DFT results

Mn2UGe2 in I4/mmm by LDA (remark: doubtful: the average over energy may be far from the value at the Fermi level itself, and can even change the other way) -> average DOS within approximately ±0.2 eV of the Fermi level 1.875 states/eV per atom
GaCo3C in Pm-3m by MACE-MPA-0 (machine-learned potential) -> cell volume per atom 10 Å³/atom
Ba2GaNbO6 in P4/mmm, -2.4% uniaxial strain along [100] by HSE06 (remark: doubtful) -> electron effective mass m* 0.43 m_e
SrMgNi4Sn2 in R-3m by SevenNet-l3i5 (machine-learned potential) -> Hill shear modulus 24.57 GPa, Young's modulus (Voigt–Reuss–Hill average) 66.54 GPa, single-crystal elastic constant C11 138.5 GPa, single-crystal elastic constant C12 87.67 GPa, single-crystal elastic constant C13 46.61 GPa, single-crystal elastic constant C33 86.04 GPa